DFT results

According to PET-MAD-S 1.6 (machine-learned potential), Cu4TiPbS4Se2 (Cm) has a formation energy of -0.56 eV atom⁻¹.
At the HSE06 level, Ca3Ta2O3S4 (P63) shows a formation energy of -2.21 eV atom⁻¹.
In experiments on KHgBr3 (phase not stated), the formation enthalpy is -550.2 kJ/mol, or -1.1405 eV/atom. According to LDA+SOC, cubic potassium mercury bromide KHgBr3 (Pm-3m, cubic) (remark: doubtful: it includes the strain energy of another functional's geometry) has a formation energy of -1.14 eV atom⁻¹.
At the PBEsol level, monoclinic Cd2Ge8S5SeTe4 (Cm, monoclinic) shows a formation energy of -0.23 eV atom⁻¹.
According to BEEF-vdW, tetragonal As2KORbSc2 (I4mm, tetragonal) has a formation energy of -1.50 eV atom⁻¹.
At the MS0 level, tetragonal Ca-Pd-Al-Ga compound CaPd5AlGa (I4mm, tetragonal) shows a formation energy of -0.78 eV atom⁻¹.
According to GAM, BaSrSnO4 (Cmc21) has a formation energy of -2.09 eV atom⁻¹.
At the optB88-vdW level, trigonal GaInSSe2 (P3m1, trigonal) (remark: doubtful: it includes the strain energy of another functional's geometry) shows a formation energy of -0.53 eV atom⁻¹.